DFT results

compound; system; functional; remark; ⁷¹Ga quadrupole coupling constant (C_Q) [MHz]
a-In-Ga-O (cation ratio In:Ga = 1:2); Ga atom (bonded to 4 O at 1.86 to 1.91 Å), pristine structure from quench run 7; LAK on r2SCAN geometries; "such values missed their lab check; a learned potential made the glass; the sign means little, as η is near 1"; 16.0